DFT results

r2SCAN+rVV10//rev-vdW-DF2 predicts that CHCHCHC* → CHCHC* + CH* on Si-terminated Mo$_{3}$Si(110) (remark: the same calculation in rev-vdW-DF2 missed its lab check) has an activation energy from the adsorbed reactant of 1.43 eV.

r2SCAN+rVV10//rev-vdW-DF2 predicts that HCOOH* dissociation into HCO* and OH* on F-precovered Mo(110) (10.7 F/nm²) (in-plane cell area 1.12 nm²) (remark: the same calculation in rev-vdW-DF2 missed its lab check on clean surfaces' barriers; the layer rearranges into a higher form than its reference, and a lower one may exist; the layer has a lower arrangement that the search missed; the barrier may be too high, as the path starts above the reactants' lowest state) has an activation energy from the adsorbed reactant of 0.51 eV and a reverse activation energy relative to the separately adsorbed products of 2.21 eV.

optB88-vdW//rev-vdW-DF2 predicts that the reaction Ti(N(CH3)2)* → Ti* + N(CH3)2* on Si-terminated C54-TiSi2(111) (remark: the same calculation in rev-vdW-DF2 missed its lab check; the saddle has no imaginary mode on a rigid slab; the surface itself rearranges) has an activation energy from the adsorbed reactant of 1.18 eV.

optB88-vdW//rev-vdW-DF2 gives the ring opening of cyclic C6* to a C6* chain on the Ru(0001) surface (chain-C6: a chain of bare carbon atoms, ring-C6: a ring of bare carbon atoms) (remark: the same calculation in rev-vdW-DF2 missed its lab check) an activation energy from the adsorbed reactant of 0.79 eV.